Simulation summary

| Crystal | Symmetry | Case | Functional | Remark | Result | observed |
|---|---|---|---|---|---|---|
| AgC5N6H3 | No. 14 | +2.4% uniaxial strain along [001], other dimensions held | DD-r2SCANH | - | calculated lowest direct bandgap 4.495 eV | - |
| CS14 | No. 166 | at 4 GPa | HSE06+D3 | - | calculated lowest direct bandgap 3.327 eV | - |
| LiBaSbICl5 | P1 | - | TASK | - | calculated lowest direct bandgap 3.939 eV | - |
| Mg2Lu2O5 | No. 194 | - | RS-DDH | - | calculated lowest direct bandgap 5.226 eV; median ħω of optical transitions 12.09 eV | - |
| ordered GaSb0.5P0.5 | No. 26 | on the lattice of Ga2AsP | DFT-PBEsol | - | calculated lowest direct bandgap 0.242 eV | - |
| Ga2AlN2P | No. 44 | - | GAM | - | calculated lowest direct bandgap 0.772 eV | - |
| Sr2CaBi2 | No. 36 | +2% biaxial strain in the (001) plane | DFT-r2SCAN | doubtful: it relaxed to a cell whose proportions differ from the given one's by over 8% | calculated lowest direct bandgap 0.915 eV | - |
| SrAg2GeS4 | No. 31 | -1.5% biaxial strain in the (100) plane | DFT-HSE06 | - | calculated lowest direct bandgap 2.733 eV; strain-induced change in total energy 1.234 meV atom⁻¹; average in-plane stress (σ_xx + σ_yy)/2 (tensile > 0) -0.408 GPa | - |
| ordered Cd0.4Hg0.4Zn0.2Se0.6S0.4 | No. 8 | - | SCAN+rVV10 | - | calculated lowest direct bandgap 0.283 eV | - |
| cinnabar (HgS) | - | at 1 GPa | TPSS | - | calculated lowest direct bandgap 1.546 eV | HgS (P3121) at ambient pressure: band gap 2.0 eV (red form) |
| antifluorite Rb2O | Fm-3m | at 1 GPa | evGW@r2SCAN | - | calculated lowest direct bandgap 4.448 eV | - |
| ZnSnCl6 | No. 148 | +3% biaxial strain in the (0001) plane | DFT-HSE06 | - | calculated lowest direct bandgap 3.075 eV; strain-induced change in total energy 3.814 meV atom⁻¹; average in-plane stress (σ_xx + σ_yy)/2 (tensile > 0) 0.997 GPa | - |
| CdSe | No. 136 | +4.5% biaxial strain in the (100) plane, other dimensions held | DFT-HSE06 | - | calculated lowest direct bandgap 1.342 eV; average in-plane stress (σ_xx + σ_yy)/2 (tensile > 0) 4.026 GPa | unstrained CdSe (P63mc): band gap 1.8 eV (0 K) |
| ordered PbHf0.5Ti0.5O3 | No. 225 | - | DFT-PBEsol | - | calculated lowest direct bandgap 2.466 eV | - |
| SnGe3Si6 | Imm2 | +2.25% shear strain between [001] and [010] | DFT-HSE06 | - | calculated lowest direct bandgap 0.693 eV; strain-induced change in total energy 2.414 meV atom⁻¹; shearing stress 1.569 GPa | - |
| ordered Mg0.5Zn0.5Ag2SiS4 | No. 38 | - | DFT-HSE06 | - | calculated lowest direct bandgap 2.453 eV | - |